DFT results

## SiO2/Si(110) interface, O atom (bonded to 2 Si at 1.61 Å with an angle of 142°; 4.1 Å from the defect's centre; 3.6 Å into the amorphous SiO2 from the interface) at a Si dangling bond (backed by three O) (charge 0; spin moment 1 μB; 4.3 Å into the amorphous SiO2 from the interface) in a stack
PBEsol ΔSCF on HSE06 geometries results
remark: atoms' shifts narrowly missed their lab check; one small model of the interface
initial-state part of the O 1s shift (relative to the mean line inside the amorphous SiO2 without the defect): -0.02 eV
final-state (screening) part of the O 1s shift (relative to the mean line inside the amorphous SiO2 without the defect): -0.12 eV

## clean anatase-TiO2(101) slab, surface O atom (bonded to O and 3 Ti; 0.5 Å below the adsorbate-free surface's top heavy atom; one of 2 alike) beside reacted F2 (split into 2 × F (on Ti)), surface concentration Γ = 0.86 nm⁻²
r2SCAN ΔSCF on r2SCAN+rVV10 geometries results
remark: its lab check passed, but had no case like this; other products may be lower
initial-state part of the O 1s shift (relative to the substrate's own line): 2.05 eV

## a-HfO2 with OH coverage of 6.7 nm⁻², O atom (bonded to O and 2 Hf of the surface) of adsorbed atomic O, surface concentration Γ = 0.84 nm⁻²
r2SCAN ΔSCF on r2SCAN+rVV10 geometries results
remark: its lab check passed, but had no case like this; one small patch, and a learned potential made the glass; a bond of the surface opens
initial-state part of the O 1s shift (relative to the substrate's own line): 1.83 eV

## Al2O3(0001) (α phase, clean surface), O atom (bonded to C, and to Al of the surface) of intact adsorbed acetic acid, surface concentration Γ = 0.73 nm⁻²
r2SCAN ΔSCF on r2SCAN+rVV10 geometries results
remark: at best metastable, as a reacted form is lower
initial-state part of the O 1s shift (relative to the substrate's own line): 3.20 eV

## pristine p(2×2)-reconstructed Si(100) with buckled dimers, O atom (in ClMoO2; bonded to Mo) of the adsorbed product of the step MoO2Cl2 → MoO2Cl* + Cl*, surface concentration Γ = 0.85 nm⁻²
r2SCAN ΔSCF on r2SCAN+rVV10 geometries results
remark: not checked against measurements; the product may have lower forms
initial-state part of the O 1s shift (relative to O bonded to Mo in gaseous MoO2Cl2): -0.25 eV

## amorphous HfO2 on amorphous Al2O3, O atom (bonded to 2 Hf at 1.93 to 1.94 Å with an angle of 154°; 5.7 Å from the defect's centre; 4.7 Å into the amorphous HfO2 from the interface) at an O vacancy (charge -1; spin moment 1 μB; 1.7 Å into the amorphous HfO2 from the interface) in a stack
PBEsol ΔSCF on HSE06 geometries results
remark: atoms' shifts narrowly missed their lab check; one small model of the interface; includes a wider rearrangement of the stack
initial-state part of the O 1s shift (relative to the mean line inside the amorphous HfO2 without the defect): -0.43 eV
final-state (screening) part of the O 1s shift (relative to the mean line inside the amorphous HfO2 without the defect): 0.03 eV

## bare MgO(100), O atom (bonded to H and C) of intact adsorbed acetic acid, coverage 0.71 per nm²
r2SCAN ΔSCF on r2SCAN+rVV10 geometries results
remark: at best metastable, as a reacted form is lower
initial-state part of the O 1s shift (relative to the substrate's own line): 4.80 eV

## Ru(0001), with a full layer of H in fcc hollows, O atom (in C3H2CoNO4; bonded to C; one of 3 alike) of reacted Co(CO)3(NO) (turned into C3HCoNO4 (with H from the slab, on H and Ru)), coverage 0.99 per nm²
r2SCAN ΔSCF on r2SCAN+rVV10 geometries results
remark: not checked against measurements; other products may be lower
initial-state part of the O 1s shift (relative to O bonded to C in gaseous Co(CO)3(NO), after adding the adsorbate-free surface's work function): 0.40 eV